Calculated properties

Task: estimate the r2SCAN meta-GGA result for Co2 Hf1 in No. 194.
Answer: compression modulus 176 GPa
In the lab, Co2 Hf1 (Fd-3m) shows a bulk modulus of 167 GPa.

Task: estimate the r2SCAN+U+rVV10 result for As1 In1 Mn1 O5 in No. 15.
Answer: highest magnetic moment on any atom 4.12 μ_B, magnetisation μ_0M 0.00 T and energy change from FM to the most stable non-FM ordering -4 meV per magnetic atom

Task: estimate the r2SCAN meta-GGA result for a (011̄2)-oriented surface of berlinite (aluminium phosphate) in No. 152.
Answer: ionization potential 8.26 eV

Q: What does r2SCAN meta-GGA give for Si1 Zr6 in No. 12?
A: The ρ_calc is 6.30 g/cm3, the energy relative to competing phases is 56 meV atom⁻¹, the cohesive energy (E_coh) is 5.84 eV per atom and the D(E_F) is 0.72 per eV per atom.

Task: estimate the r2SCAN+rVV10 result for Ni1 S5 Ti1 Y1 in No. 55.
Answer: ρ_calc 3.89 g/cm3, energy relative to competing phases 100 meV atom⁻¹, cohesive energy (E_coh) 5.07 eV per atom and D(E_F) 0.06 per eV per atom

Task: estimate the r2SCAN+rVV10 result for Si1 Sn2 Te6 in No. 1.
Answer: magnetic moment per atom 0.00 Bohr magnetons per atom

Task: estimate the r2SCAN meta-GGA result for cubic barium cobaltite.
Answer: magnetic moment per atom 0.65 Bohr magnetons per atom

Task: estimate the r2SCAN+U result for zircon-type neodymium chromate(V).
Answer: current spin polarization along the optimal direction 0.00 %, max. AM spin splitting 0.00 eV and mean altermagnetic spin-splitting energy ⟨ΔE⟩ 0.000 eV

Task: estimate the r2SCAN meta-GGA result for Al2 N3 Na1 Zn1 in No. 194.
Answer: atomic volume 12.4 Å3/atom

Q: What does r2SCAN+U give for Co1 Hf1 O6 Pd2 in No. 2?
A: The atomic volume is 11.3 Å3/atom.

Task: estimate the AFQMC on cohesion (against r2SCAN) result for molybdenum dinitride in No. 187.
Answer: AFQMC correction to the cohesive energy 0.29 eV per atom

Task: estimate the r2SCAN+U result for Nb2 Ni4 O9 in No. 60.
Answer: magnetic moment per atom 0.00 Bohr magnetons per atom

Task: estimate the HSE06 hybrid DFT result for Ge1 Mo1 O6 Ti1 in No. 2.
Answer: enthalpy of formation -2.25 eV per atom

Task: estimate the r2SCAN meta-GGA result for Ba3 Se5 Si1 in No. 140.
Answer: enthalpy of formation -1.83 eV per atom

Q: What does r2SCAN meta-GGA give for Co3 Ge1 Mn1 in No. 160?
A: The compression modulus is 173 GPa.

Task: estimate the r2SCAN+U result for Ca1 Cr1 O2 in No. 123.
Answer: magnetic moment per atom 0.00 Bohr magnetons per atom

Task: estimate the r2SCAN+rVV10 result for BiGa2O5 in P21/c.
Answer: ρ_calc 7.86 g/cm3, energy relative to competing phases 66 meV atom⁻¹, cohesive energy (E_coh) 4.57 eV per atom and D(E_F) 0.15 per eV per atom

Task: estimate the r2SCAN+U result for Cd1 Cu3 Mn1 O6 Sb1 in No. 5.
Answer: compression modulus 124 GPa

Task: estimate the r2SCAN meta-GGA result for Ga1 Gd1 O2 in No. 26 (remark: the magnetic order is undecided).
Answer: highest magnetic moment on any atom 6.86 μ_B, magnetisation μ_0M 0.45 T, absolute value of the spin polarization at E_F 1 % and energy change from FM to the most stable non-FM ordering -3 meV per magnetic atom

Q: What does G0W0 from r2SCAN, before the exciton give for C₂₈H₂O₁₀N₂₈S₄ in No. 12?
A: The calculated fundamental gap from G0W0 without electron–hole interaction is 4.63 eV.

Task: estimate the r2SCAN meta-GGA result for Mo1 O5 Sc2 in No. 1.
Answer: ρ_calc 4.75 g/cm3, energy relative to competing phases 89 meV atom⁻¹ and cohesive energy (E_coh) 6.60 eV per atom

Task: estimate the r2SCAN+U result for lithium iron arsenate in No. 43 (remark: the magnetic order is undecided).
Answer: highest magnetic moment on any atom 3.36 μ_B, magnetisation μ_0M 0.00 T and energy change from FM to the most stable non-FM ordering -0.2 meV per magnetic atom

Q: What does r2SCAN meta-GGA give for As1 Ba3 Ge1 O5 Sc2 V2 in No. 107?
A: The highest magnetic moment on any atom is 1.57 μ_B, the magnetisation μ_0M is 0.00 T and the absolute value of the spin polarization at E_F is 0.00 %.

Task: estimate the r2SCAN meta-GGA result for Fe9Co4 in I4/m.
Answer: shear modulus μ 98 GPa and Young's modulus 252 GPa

Q: What does r2SCAN+rVV10 give for O5 Pb3 Zr1 in No. 129?
A: The enthalpy of formation is -2.03 eV per atom.

Task: estimate the HSE06 hybrid DFT result for molybdenum disulphide in No. 137.
Answer: calculated E_g 0.00 eV

Q: What does r2SCAN meta-GGA give for Mn2 Ru3 Sn1 in No. 164?
A: The highest magnetic moment on any atom is 3.56 μ_B, the magnetisation μ_0M is 0.00 T, the absolute value of the spin polarization at E_F is 0.00 % and the energy change from FM to the most stable non-FM ordering is -13 meV per magnetic atom.

Task: estimate the r2SCAN meta-GGA result for bismuth(III) oxide in No. 152.
Answer: r2SCAN-calculated ε_inf 4.91

Task: estimate the HSE06 hybrid DFT result for O7 Ti2 Tl2 in No. 227.
Answer: magnetic moment per atom 0.00 Bohr magnetons per atom

Q: What does r2SCAN+U give for Ge1 Ni2 O5 Zn1 in No. 15?
A: The highest magnetic moment on any atom is 1.67 μ_B, the magnetisation μ_0M is 0.00 T and the energy change from FM to the most stable non-FM ordering is -35 meV per magnetic atom.

Q: What does r2SCAN meta-GGA give for Al2 C3 Zr5 in No. 166?
A: The ρ_calc is 5.48 g/cm3, the energy relative to competing phases is 30 meV atom⁻¹, the cohesive energy (E_coh) is 6.66 eV per atom and the D(E_F) is 0.26 per eV per atom.

Q: What does r2SCAN meta-GGA give for B1 Fe1 Ni1 in No. 69?
A: The ρ_calc is 7.85 g/cm3, the energy relative to competing phases is 14 meV atom⁻¹, the cohesive energy (E_coh) is 5.42 eV per atom and the D(E_F) is 0.42 per eV per atom.